| Crystal | Space group | Case | Functional | Remark | Result |
|---|---|---|---|---|---|
| trigonal TlInMo2O8 | P-3m1 | - | r²SCAN | without LO-TO splitting | highest-frequency Γ mode without LO–TO splitting 981 1/cm |
| triclinic Ag2Hg4B2Se3S5 | P1 | - | GGA-PBEsol | - | average volume per atom 21.4 Å3/atom |
| Mg2Cd2STe3 | Pmm2 | - | MACE-MPA-0 (machine-learned potential) | - | lowest q = 0 optical phonon frequency ν_opt (minus sign if imaginary) 34.12 1/cm |
| rhombohedral NaKF2 | R-3m | - | CAM-B3LYP | - | theoretical min. direct gap 11.29 eV |
| rhombohedral PtAlO2 | R-3m | - | SevenNet-0 (machine-learned potential) | - | incompressibility 195 GPa |
| hexagonal Ta5VN6 | P-6 | - | GGA-PBEsol | - | G_Hill 189.7 GPa; VRH-averaged elastic modulus E 474.6 GPa; second-order elastic constant C11 544.7 GPa; second-order elastic constant C12 225.7 GPa; second-order elastic constant C13 157.1 GPa; second-order elastic constant C33 695.5 GPa |
| tetragonal MgCd2HgSe4 | I-42m | - | PET-OMAD-S (machine-learned potential) | - | lowest q = 0 optical phonon frequency ν_opt (minus sign if imaginary) 32.15 1/cm; mean phonon thermal conductivity κ_ph at a temperature of 300 K 1.614 W/m·K; 300 K lattice thermal conductivity (LTC) transverse to the c axis 1.704 W/m·K; lattice contribution to the c-axis thermal conductivity at room temperature 1.434 W/m·K; κ_l,avg (300 K, no isotope scattering) 1.623 W/m·K |
| monoclinic Y2In2Se5S | Cm | under uniaxial strain of -3% in the [001] direction | DFT-LDA | - | strain energy per atom 4.376 meV per atom; uniaxial normal stress (compression negative) -1.695 GPa |
| tetragonal NdCoSi3 | I4mm | - | GGA-PBEsol | - | average volume per atom 15.6 Å3/atom |
| K4Pt2S2TeSe | Cm | - | GGA-PBEsol | doubtful | harmonic average of the effective mass of holes over crystal directions 1.724 mₑ |
| orthorhombic GaAl2As3 | Pmn21 | - | GGA-PBEsol | - | polycrystalline longitudinal sound velocity 5.451 km/s; isotropic aggregate V_S 3.104 km/s; θ_D from elastic constants 362.3 K |
| tetragonal MoMn4 | I4/m | - | r²SCAN | doubtful | lowest q = 0 optical phonon frequency ν_opt (minus sign if imaginary) 80.79 1/cm |